{"formula": "monoclinic CoFeTiO5", "sg": "#8", "xc": "PBEsol", "formation energy [eV per atom]": -1.83}
{"formula": "trigonal In3Te2S", "sg": "#164", "case": "+1.5% (0001) biaxial strain", "xc": "PBE", "calculated band gap [eV]": 0.00}
{"formula": "monoclinic NbSiCSn", "sg": "#8", "xc": "PBEsol", "volume [Å³ per atom]": 16.0}
{"formula": "hcp nickel", "sg": "#194", "xc": "PBEsol", "net magnetic moment [μB per atom]": 0.59, "experiment": "Ni (Fm-3m): saturation moment per atom = 0.6 μB (bulk)"}
{"formula": "Ni2CuAl3", "sg": "P4mm", "xc": "PBEsol", "density of states within about 0.2 eV of the Fermi level [states/eV per atom]": 0.354}
{"formula": "tetragonal lead hafnium oxide", "sg": "#99", "xc": "SevenNet-0 (machine-learned potential)", "formation energy [eV per atom]": -2.61}
{"formula": "hexagonal KBeSb", "sg": "#186", "xc": "PBEsol", "volume [Å³ per atom]": 30.1}
{"formula": "tetragonal Pb2ZnN2", "sg": "#139", "xc": "PBEsol", "lattice constant a [Å]": 3.879, "lattice constant c [Å]": 11.87, "density [g/cm³]": 9.445, "mean distance to the nearest neighbour [Å]": 2.014}
{"formula": "HfZrS4", "sg": "P-3m1", "case": "-2.4% uniaxial strain along [1-100], other dimensions held", "xc": "PET-OMat-S+D3(BJ) (machine-learned potential)", "energy relative to the unstrained cell [meV/atom]": 5.269, "uniaxial stress, positive in tension [GPa]": -3.425}
{"formula": "Tl2TeI6", "sg": "Fm-3m", "xc": "r²SCAN", "mean electron effective mass [electron masses]": 0.27}
{"formula": "MoSSe", "case": "2D sheet, biaxial in-plane strain ε = +1.5%", "xc": "LDA", "remark": "doubtful", "electron affinity [eV]": 4.43}
{"formula": "tetragonal K2CuFeCl6", "sg": "#123", "xc": "PBE", "density of states within about 0.2 eV of the Fermi level [states/eV per atom]": 0.394, "spin polarisation near the Fermi level [%]": -51.23}